Calculated properties

rev-vdW-DF2//r²SCAN+rVV10 predicts that the reaction Si-H* + Sb(NMe2)3 → Si-Sb(NMe2)2* + HNMe2 (ligand exchange on a hydrogen-ended surface) on H-terminated Si(100)-(2×1) with one H per dimer atom (A = 1.18 nm² per surface cell) (remark: not checked against measurements; includes a rearrangement after desorption) has an overall activation energy, largest rise from any state to a later one, with desorption included of 0.45 eV.
rev-vdW-DF2//r²SCAN+rVV10 predicts that the reaction O-H* + SiH(NMe2)3 → O-SiH(NMe2)2* + HNMe2 (first ligand exchange) on chlorinated α-Al2O3(0001) with 5.1 on-top Cl and 5.1 bridging OH per nm² (A = 1.37 nm² per surface cell) (remark: r2SCAN+rVV10 missed its lab check on barriers; the path ends above the lowest product, and the step's own rise may be far lower) has an overall activation energy, largest rise from any state to a later one, with desorption included of 2.94 eV.
RPBE//r²SCAN+rVV10 predicts that the ligand transfer F* + HI → I* + HF, which hands I to a top Ga atom (originally bonded to 5 F) on GaF3(01-12) at its fivefold site (surface area of 2.01 nm² per cell) (remark: r2SCAN+rVV10 missed its lab check on barriers; a barrierless path may exist; a lower path may exist; the product has a lower form; the saddle may be that of another motion) has an overall energy barrier, desorption included (largest energy rise from any state to any later state) of 0.89 eV.
RPBE on rescaled rev-vdW-DF2 geometries predicts that inward hopping of B atoms at the CoSi2(110) surface with Co/Si termination (B at 1.2 at./nm², from its strongest binding site on the surface to its strongest within 2.15 Å below it) (remark: not checked against measurements) has a zero-point-exclusive overall barrier height of 0.42 eV.
r²SCAN+rVV10 on rescaled rev-vdW-DF2 geometries predicts that migration of the O atom from a deeper site toward the Sc-terminated (010) surface of ScSi (axis convention c < a < b, Γ_O = 5.2 nm⁻² (3 atoms per cell), only the most weakly bound adatom moves, most stable site 2.15–4.3 Å deep → most stable site 0–2.15 Å deep) (remark: not checked against measurements; metastable, as a structure with a displaced host atom lies lower; the saddle leads to a state with a displaced host atom) has a zero-point-exclusive overall barrier height of 0.83 eV.
HSE06-D3(BJ)//r²SCAN+rVV10 with a ωB97M-V cluster correction predicts that the etch step (*N)2(*NH)SiF + HF(g) + NH3(g) → (*N)(*NH)SiF2 + *NH + NH3(g) (HF breaking the Si-N back bond (to *N), with NH3 as the proton's relay) on β-Si3N4(0001) with a mixed termination of 6.0 NH and 6.0 F per nm² (simulation cell of 1.50 nm²) (remark: r2SCAN+rVV10 missed its lab check on barriers; a better way to the gas may need less) has an overall activation energy (maximum energy rise from any state to any later state, desorption included) of 1.22 eV.
HSE06-D3(BJ)//r²SCAN+rVV10 with a ωB97M-V cluster correction gives the reaction O-Zr(C5H5)(NMe2)2* + H2 → O-ZrH(C5H5)(NMe2)* + HNMe2 (co-reactant's ligand exchange; following O-H* + ZrCp(NMe2)3 → O-Zr(C5H5)(NMe2)2* + HNMe2; the grafted Zr is bonded to one O of the surface) on α-cristobalite SiO2(101) with a single-silanol density of 4.9 nm⁻² (in-plane supercell area of 1.63 nm²) (remark: r2SCAN+rVV10 missed its lab check on barriers; includes a rearrangement after desorption) an overall activation energy (maximum energy increase from any state to any later state, including desorption) of 1.13 eV.
r²SCAN+rVV10 predicts that the ligand transfer F* + SiHCl(CH3)2 → Cl* + SiHF(CH3)2, which hands Cl to a top Ga atom (originally bonded to 3 N and 3 F) on 3/4-ML F-covered GaN(0001) (ML = one F per top Ga) (surface area of 1.40 nm² per cell) (remark: this method missed its lab check on barriers; a barrierless path may exist; a higher saddle may lie on the way; a more strongly bound state lies off this path; other bonds change too; the polar slab has an unscreened field) has an overall energy barrier, desorption included (largest energy rise from any state to any later state) of 1.30 eV.
r²SCAN+rVV10 on rescaled rev-vdW-DF2 geometries predicts that outward migration of chlorine at Rh(110) (1.6 Cl/nm², subsurface (2.15–4.3 Å) → surface, most stable sites) (remark: not checked against measurements; metastable, as a structure with a displaced host atom lies over 1 eV lower; a lower route may have been missed) has a zero-point-exclusive overall barrier height of 0.27 eV.
r²SCAN+rVV10 predicts that the ligand transfer F* + SnCl4 → Cl* + SnFCl3, which hands Cl to a top In atom (originally bonded to 6 F) on InF3 (01-12) (surface area of 1.17 nm² per cell) (remark: this method missed its lab check on barriers; a higher saddle may lie on the way; a lower path may exist; a more strongly bound state lies off this path; the barrier may be largely the molecule's release from another site; the saddle may be that of another motion) has an overall energy barrier, desorption included (largest energy rise from any state to any later state) of 1.66 eV.
RPBE//r²SCAN+rVV10 predicts that the ligand transfer F* + BCl3 → Cl* + BFCl2, which hands Cl to a top Al atom (originally bonded to 3 N and 3 F) on 3/4-ML F-covered AlN(0001) (ML = one F per top Al) (surface area of 1.33 nm² per cell) (remark: r2SCAN+rVV10 missed its lab check on barriers; a higher saddle may lie on the way; a more strongly bound state lies off this path; the polar slab has an unscreened field) has an overall energy barrier, desorption included (largest energy rise from any state to any later state) of 0.61 eV.
HSE06-D3(BJ)//r²SCAN+rVV10 predicts that the ligand transfer F* + AlCl(CH3)2 → Cl* + AlF(CH3)2, which hands Cl to a top La atom (originally bonded to 9 F; already with 1 Cl in place of as many F) on LaF3 (0001) (surface area of 1.33 nm² per cell) (remark: r2SCAN+rVV10 missed its lab check on barriers; a higher saddle may lie on the way; a lower path may exist; a more strongly bound state lies off this path; other bonds change too; the ligand ends on another atom; the products lie above the transition state; the saddle covers only part of the step; the saddle may be that of another motion) has an overall energy barrier, desorption included (largest energy rise from any state to any later state) of 1.53 eV.
ωB97M-V//r²SCAN+rVV10 gives the reaction OH* + phenol → OPh* + H2O (surface group's replacement) on hydroxylated wurtzite ZnO(0001), with 5.6 bridging OH per nm² (1.08 nm² cell) (remark: not checked against measurements; no saddle was found; the barrier from the intact adsorbed state is unknown; the polar slab has an unscreened field; the product isn't quite the equation's) an overall activation energy, largest rise from any state to a later one, with desorption included of 1.35 eV.
BEEF-vdW on rescaled rev-vdW-DF2 geometries predicts that outward diffusion of S at the Al/Rh-terminated RhAl(110) surface (1.3 S atoms/nm², from its most stable site 2.15 to 4.3 Å deep to that on the surface) (remark: not checked against measurements; metastable, as a structure with a displaced host atom lies lower; the saddle leads to a state with a displaced host atom) has a zero-point-exclusive overall barrier height of 0.12 eV.
RPBE//r²SCAN+rVV10 predicts that the ligand transfer F* + HCl → Cl* + HF, which hands Cl to a top Sc atom (originally bonded to 5 F) on ScF3(100) at its fivefold site (surface area of 1.62 nm² per cell) (remark: r2SCAN+rVV10 missed its lab check on barriers; a barrierless path may exist; a higher saddle may lie on the way; a lower path may exist; a more strongly bound state lies off this path; the saddle covers only a later part of the step; the saddle may be that of another motion) has an overall energy barrier, desorption included (largest energy rise from any state to any later state) of 0.73 eV.